Simulation summary

reaction Ru(PF3)5(g) + 15 chd(g) → Ru(s) + 15 C6H6(g) + 5 PH3(g) + 15 HF(g), chd: 1,3-cyclohexadiene
functional: optB88-vdW//rev-vdW-DF2
remark: this method missed its lab check, putting depositions too far uphill
electronic reaction energy: 6.64 eV
reaction free energy with each gas at 1 bar (200 °C): -7.83 eV
reaction free energy with each gas at 1 bar (300 °C): -10.43 eV
reaction free energy with each gas at 1 bar (400 °C): -13.05 eV

reaction MoCp(CO)2(NO)(g) + 4 HCOOH(g) → Mo(s) + 11 CO(g) + 13/2 H2(g) + 1/2 N2(g)
functional: r²SCAN+rVV10//rev-vdW-DF2
remark: this method missed its lab check, putting depositions too far uphill
electronic reaction energy: 12.32 eV
reaction free energy with each gas at 1 bar (200 °C): 1.73 eV
reaction free energy with each gas at 1 bar (300 °C): -0.09 eV
reaction free energy with each gas at 1 bar (400 °C): -1.91 eV